Calculated properties

Q: What does DFT-r2SCAN give for Na2Ag2ThS4 in C2/m, #12?
A: The energy separation between the two highest valence bands is 0.28 eV.

Task: estimate the r2SCAN+rVV10 result for Rb2SnTe2Se in P-1.
Answer: energy separation between the two highest valence bands 0.00 eV

Task: estimate the r2SCAN+rVV10 result for C20H24N4O8 in P-1, #2.
Answer: energy separation between the two highest valence bands 0.24 eV

Q: What does r2SCAN+rVV10 give for Sc2S3 in R-3m?
A: The energy separation between the two highest valence bands is 0.30 eV.

Task: estimate the DFT-r2SCAN result for ordered MgSe0.5S0.5 in I-42d, #122.
Answer: energy separation between the two highest valence bands 0.00 eV

Q: What does r2SCAN+rVV10 give for Sr2Bi2S5 in P-3m1, #164?
A: The energy separation between the two highest valence bands is 0.74 eV.

Task: estimate the r2SCAN+rVV10 result for Ca2SnSe3 in P-3m1, #164.
Answer: energy separation between the two highest valence bands 1.16 eV

Task: estimate the DFT-r2SCAN result for K2Li2ThS4 in C2/m, #12.
Answer: energy separation between the two highest valence bands 0.03 eV

Task: estimate the r2SCAN+rVV10 result for PTeCl9 in Ima2, #46.
Answer: energy separation between the two highest valence bands 0.20 eV

Task: estimate the DFT-r2SCAN result for ordered LiTa0.5Nb0.5O3 in P4mm, #99.
Answer: energy separation between the two highest valence bands 0.00 eV

Q: What does r2SCAN+rVV10 give for C8H14N2O2 in P-1?
A: The energy separation between the two highest valence bands is 0.00 eV.

Task: estimate the DFT-r2SCAN result for Cs4PdGe2O7 in P-1, #2.
Answer: energy separation between the two highest valence bands 0.05 eV

Q: What does r2SCAN+rVV10 give for Sb2SiTe4 in R-3m, #166?
A: The energy separation between the two highest valence bands is 0.76 eV.

Q: What does r2SCAN+rVV10 give for KPdHCl6 in P-1, #2?
A: The energy separation between the two highest valence bands is 0.15 eV.

Task: estimate the r2SCAN+rVV10 result for C20H24N6NiO4 in P-1, #2.
Answer: energy separation between the two highest valence bands 0.46 eV

Q: What does r2SCAN+rVV10 give for Tl4Tb3ErS8 in R-3m?
A: The energy separation between the two highest valence bands is 0.79 eV.

Q: What does r2SCAN+rVV10 give for CsBiMgI6 in P312, #149?
A: The energy separation between the two highest valence bands is 0.03 eV.

Q: What does r2SCAN+rVV10 give for BaGa2SnS6 in C2/c?
A: The energy separation between the two highest valence bands is 0.00 eV.

Task: estimate the r2SCAN+rVV10 result for K2InSn2Cl7 in Imm2, #44.
Answer: energy separation between the two highest valence bands 0.31 eV

Task: estimate the r2SCAN+rVV10 result for K3Ho2ScTe6 in C2/m, #12.
Answer: energy separation between the two highest valence bands 0.00 eV

Task: estimate the r2SCAN+rVV10 result for Ba2PAt in R-3m, #166.
Answer: energy separation between the two highest valence bands 0.00 eV

Q: What does r2SCAN+rVV10 give for Li3YBr4Cl2 in C2, #5?
A: The energy separation between the two highest valence bands is 0.24 eV.

Q: What does r2SCAN+rVV10 give for SrAgTaS4 in P21/m?
A: The energy separation between the two highest valence bands is 0.01 eV.

Q: What does r2SCAN+rVV10 give for Rb3SmTb2S6 in C2/m?
A: The energy separation between the two highest valence bands is 0.00 eV.